First-principles data

HSE06 hybrid DFT predicts that substitutional Sb on the B site (Sb_B) in freestanding monolayer h-BN (remark: depends on the cell's size; a lower bound, as the guest's own compounds aren't counted; not checked against measurements) has a formation energy when neutral (B-rich, with Sb from solid Sb) of 4.73 eV and a formation energy when neutral (N-rich, with Sb from solid Sb) of 2.06 eV.
PBE0-D3(BJ) on r2SCAN+rVV10 geometries gives the reaction Si-O + HF → Si-F + H-O of one molecule with one Si-O bond in Hf2Si2O5N2 in non-crystalline form (site selected for a low-energy activated complex, Si–O distance 1.62 Å, first shell of 3 O and 1 N for the attacked Si and 2 Si for the leaving O, Si–O–Si = 132°) (remark: a learned potential made the glass) a calculated gap of the cell at Γ (before the molecule comes) of 4.85 eV.
RPBE gives a F_i center in Ni (Fm-3m, no. 225) (ferromagnetic, energetically preferred site, F with 4 Ni neighbors, F referenced to gas-phase F2) (remark: not checked against measurements) a solution energy (without zero-point energy) of 1.66 eV and a solution energy (with zero-point energy) of 1.71 eV.
DFT (PBEsol) gives Mg and Ta co-doped wurtzite AlN (25% and 12.5% of cation sites, respectively) ((0001) thin film under -2% biaxial strain, one quasirandom Al30Mg12Ta6N48 supercell) (remark: the same calculation in HSE06 missed its lab check) a calculated band gap (counting any defect levels) of 1.5 eV.
r2SCAN meta-GGA predicts that an O atom (bonded to 3 Ga; 2.48 Å from the defect) at interstitial H (charge -1; as H on metal; nearest metals Ga at 1.6 Å, Ga at 2.0 Å, Ga at 2.4 Å, In at 3.1 Å and Ga at 3.2 Å) in In-Ga-O in the amorphous phase (In:Ga at. ratio 1:5) (remark: such values missed their lab check; a learned potential made the glass; usually not the lowest form at this charge; the sign means little, as η is near 1) has a quadrupole coupling C_Q of ¹⁷O of 3.66 MHz and a field-gradient asymmetry η of 0.94.
LAK on r2SCAN geometries gives crystalline germanium (Fd-3m) with 6.8×10²⁰ cm⁻³ of antimony impurities occupying 1.56% of the lattice sites (periodic dopants in the neutral charge state, undoped r2SCAN lattice vectors, spin-orbit effects omitted, bottom of the conduction band taken at L) (remark: the same calculation in HSE06 missed its lab check) a calculated change in the band gap on doping (between the host-like band edges) of -0.008 eV.
PBE0-D3(BJ)//ωB97X-D3(BJ) gives the gas-phase electron-impact dissociative ionization e + MoF2(NH2) → MoF2⁺ + NH2 + 2e (remark: not checked against measurements) a thermochemical threshold energy at 0 K of 12.49 eV.
r2SCAN meta-GGA predicts that V_O near the Si4O5N2/Si(001) interface (1.9 Å into the amorphous Si4O5N2 from interface 1, total charge 0, reaction: among the atoms of Si-Si + H2O, a step that breaks Si-Si and O-H and forms Si-H and Si-H) (remark: one path at one site in one model; a more direct path may be much lower; only H's modes are counted; not checked against measurements) has a zero-point correction to the forward barrier (with hydrogen) of -0.168 eV, a zero-point correction to the forward barrier (with deuterium) of -0.119 eV, a zero-point correction to the reverse barrier (with hydrogen) of -0.080 eV, a zero-point correction to the reverse barrier (with deuterium) of -0.056 eV, a zero-point correction to the reaction energy (with hydrogen) of -0.089 eV and a zero-point correction to the reaction energy (with deuterium) of -0.063 eV.
harmonic transition-state theory on rev-vdW-DF2 gives the H-elimination step cyclo[CCCHCHCHCH]* → cyclo[CCCCHCHCH]* + H* on an Ir(211) slab (remark: this method missed its lab check on barriers) a log10 of the forward rate constant in s⁻¹ (200 °C) of 3.7, a log10 of the forward rate constant in s⁻¹ (300 °C) of 5.4, a log10 of the forward rate constant in s⁻¹ (400 °C) of 6.6 and a log10 of the backward rate constant in s⁻¹ (300 °C, per site at unit coverages) of 2.5.
r2SCAN meta-GGA predicts that an O atom (bonded to 2 Ga and 1 Zn; 3.90 Å from the defect) at an O vacancy holding one H (charge +1; as H on metal; the missing O was bonded to 2 In and 2 Zn; nearest metals In at 2.1 Å, In at 2.3 Å, Zn at 2.5 Å, Zn at 3.1 Å and In at 3.7 Å) in amorphous indium gallium zinc oxide with an atomic ratio of In:Ga:Zn = 2:1:2 (remark: not checked against measurements; a learned potential made the glass; without the cell's charged background, about 0.2 eV higher per unit of positive charge; with the core hole its sign may differ) has an initial-state O 1s binding-energy shift (relative to its element's mean in the defect-free film) of -0.42 eV and an initial-state O 1s binding-energy shift (relative to the same atom without the defect) of -0.11 eV.
ωB97M-V//ωB97X-D3(BJ) predicts that the product complex for the gas-phase ligand-exchange reaction Al(CH3)2Cl + Si2H6 → AlH(CH3)2 + SiH3SiH2Cl (2S+1 = 1) (remark: not checked against measurements) has an enthalpy at 298 K relative to the separated reactants of 48.5 kJ/mol.
DFT (PBEsol) gives LuPdIn (P-62m, no. 189) (crystal structure from r2SCAN) a ballistic conductance per area (across the (0001) plane) of 0.627 ×10¹⁵ S/m², a ballistic conductance per area (across the (10-10) plane) of 0.358 ×10¹⁵ S/m², a ballistic conductance per area (across the (11-20) plane) of 0.366 ×10¹⁵ S/m² and a ballistic conductance per area (across the (10-11) plane) of 0.617 ×10¹⁵ S/m².
r2SCAN on r2SCAN+rVV10 geometries gives intact adsorbed H2O2 on a-Al2O3 with OH coverage of 7.2 nm⁻² (θ = 0.90 nm⁻²) (remark: one small patch, and a learned potential made the glass; the surface is metastable, as it has a lower form) a shift of the vacuum level by the adsorbate (relative to the adsorbate-free surface) of -0.11 eV.
r2SCAN meta-GGA gives a Zn atom (bonded to 4 O; 3.44 Å from the defect) at an O vacancy (charge +2; the missing O was bonded to 2 In and 1 Ga; nearest metals In at 2.5 Å, In at 2.6 Å, Ga at 2.6 Å, Ga at 3.2 Å and Zn at 3.2 Å) in InGaZnO4 (amorphous, quench rate = 3 K/ps) (remark: not checked against measurements; a learned potential made the glass; without the cell's charged background, about 0.2 eV higher per unit of positive charge; with the core hole its sign may differ) an initial-state Zn 1s binding-energy shift (relative to its element's mean in the defect-free film) of -0.12 eV and an initial-state Zn 1s binding-energy shift (relative to the same atom without the defect) of -0.30 eV.
r2SCAN meta-GGA gives substitutional aluminum on an tantalum site in a-Ta50Si20N30 (average over sites) (remark: not checked against measurements; a learned potential made the glass) a substitution energy (against bulk Al and bulk Ta) of 0.86 eV.
HISS predicts that a Be_C center in 4H-SiC (at a cubic (k) C lattice site, total spin moment 3 μB in the +1 charge state and 2 μB in the 0 charge state) (remark: one charge is never the lowest (negative U); the same atoms are lower as another defect; the spin is unsure; such values missed their lab check) has an emission width at 0 K (electron capture at charge +1) of 0.45 eV and an emission width at 0 K (hole capture at charge 0) of 0.43 eV.